aqueous-phase reaction between CH3C(O)OOH and GeH(GeH3)2(SiH3) forming CH3COOH and GeH(GeH3)2(OSiH3), 1 M undissociated species in pure water, implicit solvent only
functional: ωB97M-V/SMD//B3LYP-D4
remark: checked against only a few measurements
ΔG of reaction (25 °C): -418.2 kJ/mol
reaction energy (electronic, no ZPE or thermal corrections): -423.3 kJ/mol

amorphous indium gallium oxide with an atomic In:Ga ratio of 1:1, O atom (neighbours In at 2.12 Å (which has 5 O), In at 2.17 Å (6 O), In at 2.20 Å (6 O), In at 2.30 Å (6 O)), quenched sample no. 3, free of defects
functional: HSE06 ΔSCF on r²SCAN geometries
remark: not checked against measurements; a learned potential made the glass
O 1s core-level shift (CLS) from the mean O binding energy in the pristine film: -0.11 eV

O-covered TiN(111) (1 ML O in the sites the next N layer would occupy), 1/3 of the O carrying H, reaction O-H* + Hf(NMe2)4 → O-Hf(NMe2)3* + HNMe2 (Hf(NMe2)4 = tetrakis(dimethylamido)hafnium) at a full inhibitor layer of trimethoxy(propyl)silane (bound by Si(nPr)(OMe)3 + H* → SiC5H13O2* + CH4O; 1.8 per nm²), 1.62 nm² periodic slab model
functional: r²SCAN+rVV10
remark: an unconfirmed saddle
Bader charge of the reacting O atom at the transition state: -1.17 e
Bader charge of the reacting H atom at the transition state: 0.42 e
Bader charge of the reacting Hf atom at the transition state: 2.49 e
Bader charge of the reacting N atom at the transition state: -1.15 e

the gas-phase dissociative ionization e⁻ + ScEtCl2 → ScEtCl⁺ (rearranged) + Cl + 2 e⁻
functional: ωB97M-V//ωB97X-D3(BJ)
remark: not checked against measurements
thermochemical threshold at 0 K: 11.51 eV

clean (10-10) surface of AlN, surface Al atom (bonded to 3 N, and to N of the adsorbate; level with the adsorbate-free surface's top heavy atom; one of 2 alike) beside reacted SiH(NMe2)3 (split into C4H13N2Si (on Al and N) and C2H6N (on Al)), adsorbed at a surface density of 1.08 × 10¹⁴ per cm²
functional: r²SCAN on r²SCAN+rVV10 geometries
remark: other products may be lower
Q_Bader of Al (ground state): 2.39 e
QTAIM charge of Al in the presence of the core hole, including the hole's charge: 2.68 e
initial-state Al 2p3/2 CLS range over like atoms (max − min): 0.28 eV

bare Co(0001), ordered monolayer of the sulfonic acid C18H38O3S (R-SO3H → RSO3* + ½ H2, R = octadecyl), 3.17 molecules per nm², 1 per cell
functional: rev-vdW-DF2
remark: not checked against measurements
monolayer formation energy per molecule from the uncoated substrate and the vapor (negative values favorable): -2.69 eV
grafting energy per unit area from the vapour onto the ungrafted surface (negative = favourable): -8.5 eV/nm²
work function of the bare surface: 5.22 eV

the gas-phase reaction cyclo[CH(CH(CH3)2)CH2CH2CH(CH3)CH2CH2] → cyclo[CH(CH3)CH2CH2CHCH2CH2] + CH3CHCH3
functional: CCSD(T)//PBE0-D3(BJ)
remark: not checked against measurements
reaction enthalpy at 298 K: 351.1 kJ/mol

gaseous HfCl2(NC4H8), name: dichloro(pyrrolidino)hafnium
functional: ωB97M-V//ωB97X-D3(BJ)
remark: not checked against measurements
adiabatic ionization energy: 6.68 eV

the aqueous cleavage of the Ge-Si bond of Ge(OSiH3)2(SiH3)-SiH3 (a cluster model of SiGe under its native oxide) by OH⁻, 3 further explicit waters, etchant at 1 mol/L, associative path
functional: PBE0-D3(BJ)/SMD//B3LYP-D4
remark: this method missed its lab check
complexation free energy at 25 °C (reactant complex minus separated reactants): 32.1 kJ/mol
G_rel of the Ge–O bond-forming, H-transfer transition state TS1 (25 °C, zero at separated reactants): 33.9 kJ/mol
ΔG of the first intermediate (adduct) vs. separated reactants at 25 °C: 2.3 kJ/mol
G(INT2) − G(separated reactants) at 25 °C (bond broken, new group on the center): 72.1 kJ/mol
free energy of the third activated complex (H transfer) relative to the sum of the individual reactant free energies at 25 °C: 70.1 kJ/mol
ΔG of the product complex vs. separated reactants (25 °C): -9.3 kJ/mol

Ge–O bond cleavage in GeF3-OSiH3, a cluster model of oxidized SiGe, via acidic hydrolysis with H3O⁺ in aqueous solution, 3 further explicit waters, etchant at 1 mol/L
functional: ωB97M-V/C-PCM//B3LYP-D4
remark: this method missed its lab check
complexation free energy at 25 °C (reactant complex minus separated reactants): 57.7 kJ/mol
ΔG of the product complex vs. separated reactants (25 °C): 5.7 kJ/mol

isolated system of one neutral nitrogen atom and one neutral iodine atom, lowest-energy electronic solution found, head-on encounter, energy as ECM
functional: scalar-relativistic LDA
remark: not checked against measurements
closest-approach distance at 1000 eV: 0.4568 angstrom
closest-approach distance at 3000 eV: 0.2918 angstrom

cyclo[CH(SiCl)CHCHCHCH] adsorbate on tetragonal MoSi2(112) with Si termination
functional: optB88-vdW//rev-vdW-DF2
remark: the same calculation in rev-vdW-DF2 missed its lab check; the surface itself rearranges
formation energy relative to HCl(g), SiH4(g), CH4(g) and H2(g): 3.46 eV

Rh/Rh(111), single adatom at an A-type step with alternating Rh and Mn edge atoms
functional: transition-state theory on r²SCAN+rVV10 with PBEsol's prefactor
remark: this method missed its lab check on barriers; the adatom is metastable, as it's lower once it enters or rearranges the surface; the added element's arrangement is assumed
per-path rate constant for hopping along the foot of the step at 25 °C: 0.070 s⁻¹
per-path rate constant for hopping along the foot of the step at 100 °C: 44 s⁻¹
per-path rate constant for hopping along the foot of the step at 250 °C: 69000 s⁻¹
per-path rate constant for hopping along the foot of the step at 400 °C: 4.1e+06 s⁻¹

the aqueous oxidation of the Si-H bond of Si(BH3⁻)(SiH3)(OH)-H (a cluster model of silicon with boron) by peracetic acid, 3 further explicit waters, etchant at 1 mol/L, one-step oxidation
functional: ωB97M-V/SMD//B3LYP-D4
remark: this method missed its lab check; B3LYP-D4 and ωB97M-V disagree, so the saddle may be misplaced
gas-phase electronic contribution to the activation free energy at 25 °C: -9.3 kJ/mol
implicit-solvent correction to the activation free energy at 25 °C: 57.7 kJ/mol
ZPE contribution to ΔG‡ at 25 °C: 3.4 kJ/mol
thermal enthalpy contribution to the Gibbs free energy of activation at 25 °C: -0.2 kJ/mol
activation entropy term −TΔS‡ at 25 °C: 52.8 kJ/mol

diamond cubic Si [Fd-3m], Au on Si's site, charge -1
functional: DFT-HSE06
remark: rough, as its electronic state depends on the k-points; the force constants are rough
Au–Si stretching force constant for the 4 nearest Si neighbors: 6.9 eV/Å²

diamond (carbon), substitutional oxygen dopant, +2 charge state, excluding phonon scattering by free carriers
functional: PBEsol (partly with r²SCAN force constants) + T-matrix and Boltzmann transport
remark: the same calculation in r2SCAN missed its lab check on dopants that give free carriers; from a small supercell, whose images affect the defect strongly
κL at 300 K with 1 × 10¹⁷ defects/cm³: 2300 W/mK
phononic thermal conductivity at 300 K with 1 × 10¹⁸ defects per cubic centimeter: 2210 W/mK
phononic thermal conductivity at 300 K with 1 × 10¹⁹ defects per cubic centimetre: 1730 W/mK
lattice thermal conductivity κL (300 K, 1e20 defects/cm³): 788 W/mK
κph (T = 300 K, n_def = 1 × 10²¹ cm⁻³): 288 W/mK

extra O atom at an interstitial site in a stack of amorphous HfO2 between Ti3AlC(001) electrodes, 1.2 Å from the outermost atomic plane of the electrode at interface 1, 7.2×10¹³ cm⁻²
functional: DFT-HSE06
remark: one site in one model; run without spin; not checked against measurements
defect formation energy, EF set by the metal electrode, μ from the total energy of the O2 molecule: -4.72 eV

amorphous gallium zinc oxide with an atomic Ga:Zn ratio of 1:2, O atom (bonded to 1 Ga and 3 Zn; 3.01 Å from the defect) at an O vacancy (charge 0; the missing O was bonded to 2 Ga and 1 Zn; nearest metals Ga at 1.6 Å, Ga at 1.6 Å, Zn at 2.9 Å, Zn at 3.4 Å and Zn at 3.4 Å)
functional: DFT-r2SCAN
remark: such values missed their lab check; a learned potential made the glass; includes a lasting rearrangement of the glass; the sign means little, as η is near 1
¹⁷O QCC (C_Q): 1.38 MHz
asymmetry ηQ of the quadrupole coupling tensor: 0.97

WC [P-6m2], dissolved Ni, rich limits set by the pure elements or spontaneous vacancies, ignoring other compounds
functional: RPBE on r²SCAN geometries
remark: the same calculation in r2SCAN missed its lab check
equilibrium Ea for W-vacancy-assisted diffusion from the ground-state site, W-rich: 8.87 eV
activation energy for C-vacancy-mediated diffusion at equilibrium under W-rich conditions, referenced to the most stable site: 5.84 eV
activation energy for W-vacancy-mediated diffusion at equilibrium under C-rich conditions, referenced to the most stable site: 8.46 eV
equilibrium Ea for C-vacancy-assisted diffusion from the ground-state site, C-rich: 7.06 eV

dititanium nitride (Ti2N) [#136], cobalt in an interstitial position
functional: DFT-r2SCAN
remark: not checked against measurements
impurity formation energy of Co with μ_Co = E_bulk(Co): 3.02 eV

rupture of the Si–N linkage of Si(OH)F2–NHSiH3 (a molecular model of silicon nitride) on reaction with the F⁻ ion in water, plus 3 explicit H2O, etchant conc. 1 M, proceeding associatively
functional: ωB97M-V/SMD//B3LYP-D4
remark: this method missed its lab check
complexation free energy at 25 °C (reactant complex minus separated reactants): 13.9 kJ/mol
Gibbs activation energy ΔG‡ of TS1 measured from the separate reactants (2 H transfers with formation of the Si-O bond, 25 °C): 43.0 kJ/mol
ΔG of the first intermediate (adduct) vs. separated reactants at 25 °C: 18.8 kJ/mol
relative Gibbs energy of TS2 (2 H transfers, 25 °C, separated reactants = 0): 38.6 kJ/mol
Gibbs energy ΔG of the 2nd intermediate (addition complex) relative to the infinitely separated reactants at 25 °C: 3.4 kJ/mol
G_rel of the 3rd TS (Si-F bond-forming step, T = 25 °C, zero at separated reactants): 40.6 kJ/mol

iridium (Ir) [#225], randomly placed interstitial O atoms, concentration of 5.8 per 100 host sites, no thermal vibrations, isotropic average
functional: LDA + Kubo-Greenwood on PBEsol geometries
remark: not checked against measurements
residual electrical resistivity: 28.3 micro-ohm cm
residual resistivity per unit defect concentration: 4.9 μΩ cm per % of sites

gas-phase dissociative electron attachment e⁻ + SiH3(tBu) → SiH2(tBu) + H⁻
functional: ωB97M-V//ωB97X-D3(BJ)
remark: not checked against measurements
thermochemical threshold at 0 K: 3.20 eV

B-niobium(V) oxide [#15], molybdenum replacing niobium, using elemental reference phases for the atomic chemical potentials
functional: DFT-HSE06
remark: a hybrid suits this metal reservoir poorly; not checked against measurements
midgap formation energy: 2.38 eV
lowest-formation-energy charge state at midgap: 1 e
defect formation energy at the valence band maximum (q = +1): 0.30 eV
defect formation energy at the valence band maximum (q = 0): 3.23 eV
defect formation energy at the valence band maximum (q = -1): 6.72 eV
defect formation energy at the valence band maximum (q = -2): 10.20 eV